Task: estimate the rev-vdW-DF2 result for rhombohedral ordered Sn0.5Ge1.5O3 [R3].
Answer: mean atomic volume 14.7 Å³ per atom